| crystal | space group | system | functional | remark | result |
|---|---|---|---|---|---|
| AlMe2(OiPr) adsorbed on bare anatase TiO2(101) | - | coverage 0.86 per nm², intact | RPBE-D3//r2SCAN+rVV10 | not checked against measurements; counts from the monomer, though the vapour can be largely dimers | adsorption energy (negative if bound) -2.32 eV |
| polar orthorhombic ZrO2 with Ti substituting for 6.25% of the cations | - | (111)-oriented film at +2% epitaxial strain, biaxial, one Zr30Ti2O64 special quasirandom structure, uniform switching through the t-phase | DFT-r2SCAN | the same calculation in r2SCAN+rVV10 missed its lab check; real films switch at far lower fields | theoretical intrinsic coercivity from the steepest slope of the polarization-reversal path, forward 8.0 MV/cm; intrinsic coercive field from max. dE/dP along the path, backward switching 7.0 MV/cm |
| aluminum- and silicon-doped Pca2_1 Hf0.5Zr0.5O2 with the two dopants on 12.5% and 6.25% of the cation sites respectively and 3.12% of the O sites vacant for charge compensation | - | stress-free, Hf13Zr13Al4Si2O62 SQS supercell, one configuration | DFT (LDA) | not checked against measurements; the polar phase is strongly distorted | a lattice parameter 5.153 Å; b-axis lattice parameter 4.935 Å; lattice constant c 4.972 Å |
| amorphous In-Ga-Zn oxide (In:Ga:Zn = 1:3:6) | - | O atom (neighbours Ga at 1.83 Å (which has 4 O), Zn at 1.93 Å (3 O), In at 2.07 Å (5 O); 3.49 Å from the defect) at an O vacancy holding one H (charge 0; as H on metal; the missing O was bonded to 1 In, 1 Ga and 2 Zn; nearest metals Zn at 1.7 Å, Zn at 1.9 Å, Ga at 2.2 Å, In at 2.3 Å and Zn at 2.8 Å) | HSE06 on r2SCAN geometries | not checked against measurements; a learned potential made the glass; it may ionize in a larger cell; this form is never the stable one in HSE06 | oxygen-17 isotropic hyperfine coupling (HFC) -27.4 MHz; ¹⁷O hyperfine tensor eigenvalue closest to zero -21.1 MHz; principal ¹⁷O HFCC (middle in magnitude) -21.2 MHz; largest-magnitude principal component of the oxygen-17 hyperfine interaction -39.8 MHz |
| free pair of neutral bromine and ruthenium atoms | - | head-on impact, CM-frame energies, lowest electronic state obtained | scalar-relativistic LDA | not checked against measurements | closest-approach distance at 1 eV 1.738 Å; closest-approach distance at 3 eV 1.682 Å; closest-approach distance at 10 eV 1.549 Å; closest-approach distance at 30 eV 1.360 Å; closest-approach distance at 100 eV 1.117 Å; closest-approach distance at 300 eV 0.886 Å |
| HfF4(100) with an extra HfF4 formula unit | - | reaction Hf* + 4 F* + 2 CH4(g) → HfF2(CH3)2(g) + 2 HF(g) at the added Hf atom (originally bonded to 6 F), surface area of 1.52 nm² per cell | r2SCAN+rVV10 | this method missed its lab check on which materials etch | net reaction energy per atom removed 6.82 eV |
| c-Si | - | (In_Si + Au_Si) complex, total magnetic moment 1 μB for q = +1 and 2 μB for q = 0 | DFT-r2SCAN | the spin is unsure; depends on the cell's size | configuration coordinate displacement ΔQ for the +1/0 transition 0.94 amu^½ Å; max. atomic displacement, +1/0 0.05 Å |
| a-SiO2 with an OH site density of 4.1 sites/nm² | - | MoO2Cl2 adsorbed on a full inhibitor layer of butyltrihydroxysilane (bound by Si(nBu)(OH)3 + H* → SiC4H11O2* + H2O; 2.8 per nm²), A = 1.45 nm² per cell | transition-state theory on r2SCAN+rVV10 | not checked against measurements; one patch of a glass that a learned potential made; the slab has a lower form; with estimated vibrations | Arrhenius desorption activation energy of the intact molecule at 400 °C 1.04 eV; log10 of the prefactor of molecular desorption in s⁻¹ at 400 °C 18.0; log10 of the molecular desorption rate constant in s⁻¹ at 250 °C 8.0; log10 of the molecular desorption rate constant in s⁻¹ at 400 °C 10.2; log10 of the molecular desorption rate constant in s⁻¹ at 550 °C 11.6 |
| bare C54-TiSi2(001) slab | - | reaction aniline → C6H6N* + H* (by C-H scission), A = 1.57 nm² per cell | rev-vdW-DF2//r2SCAN+rVV10 | r2SCAN+rVV10 missed its lab check on barriers; includes a rearrangement of the surface; the slab has a lower form | activation barrier from the adsorbed state 1.17 eV |
| interstitial H at the coincidence interface of B20 CoSi(001) with TiN(001) | - | preferred interstitial site, one solute in every 0.77 nm², 4:9 surface cells coincident, 0° twist, TiN lattice strained by -2.4% and -2.4% | DFT-r2SCAN | not checked against measurements; an idealized interface, with no sites tried inside the TiN; the host has moments that may be an artifact; the interface was relaxed in a higher electronic state | segregation energy referenced to an interstitial site in bulk CoSi (negative values favor segregation) -0.74 eV |
| bare ruthenium(0001) | - | tetrakis(ethylmethylamido)hafnium adsorbed on a full inhibitor layer of (dimethylamino)trimethylsilane (bound by SiMe3(NMe2) → SiC5H14N* + ½ H2; 1.9 per nm²), less one molecule per cell,, A = 1.57 nm² per cell | transition-state theory on optB88-vdW//r2SCAN+rVV10 | not checked against measurements; the inhibitors move aside, over an unknown barrier; with estimated vibrations | Arrhenius desorption activation energy of the intact molecule at 250 °C 2.45 eV; log10 of the molecular desorption rate constant in s⁻¹ at 150 °C -5.4; log10 of the molecular desorption rate constant in s⁻¹ at 250 °C 0.2; log10 of the molecular desorption rate constant in s⁻¹ at 350 °C 4.0 |
| Al–Cl bond scission in Al(Me-amd)Cl2* yielding Al(Me-amd)Cl* + Cl* on the Al/Sc termination of Al3Sc(111) | - | Me-amd: N,N'-dimethylacetamidinate | r2SCAN+rVV10//rev-vdW-DF2 | this method puts whole depositions too far uphill; a pose with a barely broken bond is lower | reaction energy with each species adsorbed separately -0.36 eV |
| *CH3N(C)CH2CNCH2 → *CH3N(C)CH2CNCH + *H over Co(0001) | - | - | harmonic transition-state theory on RPBE//rev-vdW-DF2 | - | 200 °C forward rate constant, log10(k/s⁻¹) 7.9; 300 °C forward rate constant, log10(k/s⁻¹) 8.9; 400 °C forward rate constant, log10(k/s⁻¹) 9.5; lg(k_rev/s⁻¹) at 300 °C, site-normalised, unit coverages 7.6 |
| gas-phase dissociative ionization e⁻ + SiMe3(dmae) → SiMe2(dmae) + CH3⁺ + 2 e⁻ | - | dmae: 2-dimethylaminoethoxo | r2SCAN-D4//ωB97X-D3(BJ) | not checked against measurements | 0 K thermochemical threshold energy 13.75 eV |
| fluorine incorporated in place of oxygen in an amorphous Ga-Zn-O network (Ga-to-Zn ratio of 1 to 2) | - | at an O position whose bonds to Zn were 1.96, 1.97, 1.99 and 2.00 Å long before the defect was created | DFT-r2SCAN | a learned potential made the glass; not checked against measurements; one site in one model | (+/-) defect level below the bottom of the conduction band -0.63 eV |
| C_Ni in NiSi(010) (Ni/Si-terminated, site depth 3.3 Å) | - | c > a > b cell setting, C does not stay on the site when relaxed | rev-vdW-DF2 | - | C height above the topmost atoms of the clean surface -3.29 Å; off-centre displacement of the carbon atom 0.95 Å; nearest-neighbor C–Si distance 1.90 Å; nearest-neighbor C–Ni distance 2.00 Å; QTAIM charge of C -2.32 e; maximum displacement of the host atoms 0.58 Å |
| amorphous Si3N4 surface with 4.3 NH2 and 4.3 NH groups per nm² | - | F atom (bonded to B; one of 3 alike) of intact adsorbed BF3, at a coverage of 0.86/nm² | r2SCAN ΔSCF on r2SCAN+rVV10 geometries | not checked against measurements; one small patch, and a learned potential made the glass; the surface is metastable, as it has a lower form | ΔE_B(F 1s) relative to B-bonded F in BF3 gas -4.71 eV; F 1s BE shift, initial-state part (reference: F bonded to B in gas-phase BF3) -2.94 eV; final-state effect on the F 1s core-electron binding energy shift from F bonded to B in gaseous BF3 -1.77 eV |
| gaseous RuF2(CO) | - | name: carbonyldifluororuthenium | ωB97M-V without VV10//ωB97X-D3(BJ) | - | electric dipole moment 0.20 D |
| Cu | Fm-3m | in compression along [110], other stresses relaxed | DFT-r2SCAN | past the first instability in r2SCAN | transverse strain along [001] at 20% compressive strain 12.6 %; transverse strain along [001] at 22% compressive strain 14.5 %; transverse strain along [001] at 24% compressive strain 14.7 %; transverse strain along [001] at 26% compressive strain 16.9 %; transverse strain along [001] at 28% compressive strain 16.8 %; transverse strain along [001] at 30% compressive strain 19.0 % |
| gaseous Ni(PF3)3 | - | name: tris(trifluorophosphine)nickel | ωB97M-V//ωB97X-D3(BJ) | - | proportion of Ni 3d character in the vertically ionised molecular orbital 91 %; proportion of Ni 4s character in the vertically ionised molecular orbital 6 %; r.m.s. radius of the orbital that loses an electron on vertical ionisation 0.8 Å |
| bare AlN(10-10) | - | surface N atom (bonded to 3 Al, and to Si of the adsorbate; 0.1 Å above the adsorbate-free surface's top heavy atom) beside reacted SiH(NMe2)3 (split into C4H13N2Si (on Al and N) and C2H6N (on Al)), coverage 1.08 per nm² | PBEsol ΔSCF on r2SCAN+rVV10 geometries | its lab check passed, but had no case like this; other products may be lower | E_B(N 1s) (adsorbate-free surface E_vac = 0, calibrated to one experimental line) 402.14 eV; E_B(N 1s) − E_B(substrate N 1s) 0.78 eV |
| gas-phase reaction Ir(acac)3 → Ir(acac)2 + acac | - | acac: acetylacetonate | rev-vdW-DF2//PBE0-D3(BJ) | not checked against measurements | ΔH_rxn at 298 K 309.2 kJ/mol |
| gaseous GaMe2(CH2tBu) | - | name: dimethyl(neopentyl)gallium | r2SCAN-D4//ωB97X-D3(BJ) | this method's mean absolute error is over its lab check's limit | ionisation energy (vertical) 8.58 eV |
| Si3N4 on the polar planes of GaN | - | N atom (bonded to 1 H at 1.02 Å and 2 Si at 1.74 to 1.75 Å; 2.1 Å from the defect's centre; 2.0 Å into the amorphous Si3N4 from the interface at the Ga face (0001) of GaN) at an N vacancy (charge +1; 3.7 Å into the amorphous Si3N4 from the interface at the Ga face (0001) of GaN) in a stack | DFT-HSE06 | one small model of the interface; includes a wider rearrangement of the stack | nitrogen partial atomic charge (IAO scheme, ground state) -0.99 e |